* SnGeTe3 in P-31m, sheet, 3 layers: rVV10 density of states N(E) averaged over approximately E_F ± 0.2 eV 0.429 states/eV per atom
* Sr-Mg-Ag compound SrMgAg, slab cut parallel to the (100) plane, approximately 9 Å thick, indexed in the ordered unit cell, with Hg on the outermost Ag sites: DFT (r2SCAN) (remark: doubtful) density of states N(E) averaged over approximately E_F ± 0.2 eV 0.762 states/eV per atom
* manganese cobalt germanide Mn₂Co₃Ge in P3̄m1, (101̄0) surface plane, 10.4-Å-thick slab: DFT-PBEsol density of states N(E) averaged over approximately E_F ± 0.2 eV 0.768 states/eV per atom, spin polarisation near the Fermi level 42.00 %, maximum atom-resolved spin moment 3.558 μ_B
* Y-Pt-In compound YPt₂In in P2₁/m, (010) surface plane, 4.4-Å-thick slab: r2SCAN+SOC (remark: doubtful) density of states N(E) averaged over approximately E_F ± 0.2 eV 0.420 states/eV per atom
* lanthanum platinum copper germanide La₂PtCuGe₄ in Amm2, (010) surface plane, 8.7-Å-thick slab: hybrid DFT (HSE06) density of states N(E) averaged over approximately E_F ± 0.2 eV 0.365 states/eV per atom
* calcium gold tin nitride Ca₄AuSnN₂ in Amm2, (010) surface plane, 3.5-Å-thick slab: DFT-PBEsol (remark: doubtful: the cells may differ in a second way, such as a distortion that only some of them made, so their differences needn't come from the stated change) density of states N(E) averaged over approximately E_F ± 0.2 eV 0.523 states/eV per atom
* (101) D1a Ni₄W surface, 6.0-Å-thick slab: DFT (r2SCAN) density of states N(E) averaged over approximately E_F ± 0.2 eV 1.156 states/eV per atom
* Hf-Nb-Pd compound HfNbPd in P4/nmm: r2SCAN+D3(BJ)-ATM+SOC density of states N(E) averaged over approximately E_F ± 0.2 eV 0.726 states/eV per atom
* Pd-Ni compound PdNi₃ in R3̄m, (112̄0) surface plane, 7.7-Å-thick slab: DFT-PBEsol density of states N(E) averaged over approximately E_F ± 0.2 eV 1.690 states/eV per atom, spin polarisation near the Fermi level -78.53 %, maximum atom-resolved spin moment 0.851 μ_B
* (001) K2NiF4-type RuSr₂O₄ surface, 6.3-Å-thick slab: hybrid DFT (HSE06) density of states N(E) averaged over approximately E_F ± 0.2 eV 0.391 states/eV per atom
* zirconium niobium nitride Zr₃NbN₃ in Cmcm, (110) surface plane, 12.6-Å-thick slab: hybrid DFT (HSE06) density of states N(E) averaged over approximately E_F ± 0.2 eV 0.477 states/eV per atom
* Pt4Ni4Ga, (100) film, about 8 Å thick (on the ordered crystal's own axes), with Au for the outermost Ni: DFT (LDA) density of states N(E) averaged over approximately E_F ± 0.2 eV 0.986 states/eV per atom